Mg6Pd2Zn in P-3m1 was studied in PBEsol, where its bulk modulus equals 65 GPa.

Within PET-OMat-S (machine-learned potential), CdAlAsSe in R3m is found to have a bulk modulus of 54 GPa.

Mg4Cd4S4Te3Se in I4/mmm was studied in PBEsol, where its bulk modulus equals 67 GPa.

CaMgAl4 in F-43m was studied in PBEsol, where its bulk modulus equals 61 GPa.

Within EAM (force field), Fe2Co4Pd3Pt3 in Cm is found to have a bulk modulus of 204 GPa.

Au3Ag8 in C2/m was studied in PBEsol, where its bulk modulus equals 134 GPa.

Within HSE06, NbRhPtPd in I-4m2 is found to have a bulk modulus of 260 GPa.

Ga3AlN3As in Pm was studied in PBEsol, where its bulk modulus equals 138 GPa.

Ca2Sn2SeS3 in I4/mmm was studied in PET-MAD-S 1.6+D3(BJ) (machine-learned potential), where its bulk modulus equals 59 GPa.

Within r2SCAN, RbCdSbBr5Cl in P1 is found to have a bulk modulus of 13 GPa.

WMo4Se10 in Cm was studied in PET-OMat-S+D3(BJ) (machine-learned potential), where its bulk modulus equals 55 GPa.

Sc4Au3Ge in R-3m was studied in PBEsol, where its bulk modulus equals 108 GPa.

BaSrZrTiO6 in F-43m was studied in rigid-ion Morse (force field), where its bulk modulus equals 171 GPa.

PtTa2Te6 in C2/m was studied in rVV10, where its bulk modulus equals 34 GPa.

AgSn4 in Ccce was studied in r2SCAN, where its bulk modulus equals 56 GPa.

Within rVV10, TiNiSnS3 in P21/m is found to have a bulk modulus of 45 GPa.

Within PET-OMat-S (machine-learned potential), Sr2SbSnP in P21/m is found to have a bulk modulus of 30 GPa.

Within MACE-MPA-0 (machine-learned potential), Sc2Zn3Al in P63/mmc is found to have a bulk modulus of 77 GPa.

Within MACE-MPA-0 (machine-learned potential), CuCdHgAlSe4 in I-4 is found to have a bulk modulus of 49 GPa.

Within PBEsol, Nb5Te4 in I4/m is found to have a bulk modulus of 103 GPa.

HgZnTe2 in I-42d was studied in PBEsol, where its bulk modulus equals 46 GPa.

Within PBEsol, Ta3TiCu3 in P-6m2 is found to have a bulk modulus of 188 GPa.

Within HSE06+D3, Al4SeS3Cl4 in P3m1 is found to have a bulk modulus of 22 GPa.

YZrZn2 in Fm-3m was studied in PBEsol, where its bulk modulus equals 87 GPa.

Within PBEsol, MnCo3Ga2 in Cmmm is found to have a bulk modulus of 204 GPa.

MgCd3SeTe3 in Pm was studied in PBEsol, where its bulk modulus equals 42 GPa.

Nb7C3N4 in P-6m2 was studied in PBEsol, where its bulk modulus equals 314 GPa.

Within MACE-MPA-0 (machine-learned potential), PdNi5Se8 in F-43m is found to have a bulk modulus of 91 GPa.

Within MACE-MPA-0 (machine-learned potential), Zr4Ta2Si5 in C2/m is found to have a bulk modulus of 99 GPa.

Within PBEsol, Mo6CoRh in Pm-3 is found to have a bulk modulus of 278 GPa.

Within EAM (force field), Ag3Cu7 in R-3m is found to have a bulk modulus of 113 GPa.

Sr2RuRhSi2 in P-4m2 was studied in HSE06 (remark: doubtful: it relaxed to a cell whose proportions differ from the given one's by over 8%), where its bulk modulus equals 37 GPa.